DFT results

[DFT (PBEsol)] CaCdNb4O12 [C2/m, monoclinic], -0.5% axial strain in the [010] direction: mean electron mass = 1.44 m_e
[SOGGA] AlGaO3 [C2/c, monoclinic], (001) in-plane biaxial strain of -0.8%: mean electron mass = 0.32 m_e